First-principles data

perovskite BaTiO3 with 1 La for Ba and 1 Ga for Ti in 8 formula units, one quasi-random cell, stress-free, space group R3m, pseudocubic axes a ≤ b ≤ c / PBEsol on r2SCAN+rVV10 geometries (remark: not checked against measurements) / mean Born effective charge of Ti along a: 6.34 e / mean Born effective charge of Ti along b: 6.34 e / mean Born effective charge of Ti along c: 6.34 e / mean Born effective charge of Ga along a: 4.28 e / mean Born effective charge of Ga along b: 4.28 e / mean Born effective charge of Ga along c: 4.28 e
anatase-phase TiO2 with vanadium substituting for 4 of the titanium atoms and 1 titanium vacancy in 16 formula units, lowest arrangement found, stress-free, space group C2, the ideal anatase cell's axes a ≤ b / PBEsol on r2SCAN+rVV10 geometries (remark: not checked against measurements) / mean Born effective charge of Ti along a: 6.44 e / mean Born effective charge of Ti along b: 6.44 e / mean Born effective charge of Ti along c: 5.74 e / mean Born effective charge of V along a: 6.19 e / mean Born effective charge of V along b: 6.19 e / mean Born effective charge of V along c: 5.31 e
(Zn, H) co-doped rutile TiO2 (1 Ti-site Zn and 2 interstitial H in 16 f.u.), lowest arrangement found, stress-free, space group P-1, the ideal rutile cell's axes a ≤ b / PBEsol on r2SCAN+rVV10 geometries (remark: not checked against measurements; the rutile cell can't hold a distortion that may lower it) / mean Born effective charge of Ti along a: 5.81 e / mean Born effective charge of Ti along b: 5.98 e / mean Born effective charge of Ti along c: 7.27 e / mean Born effective charge of Zn along a: 2.72 e / mean Born effective charge of Zn along b: 2.59 e / mean Born effective charge of Zn along c: 2.75 e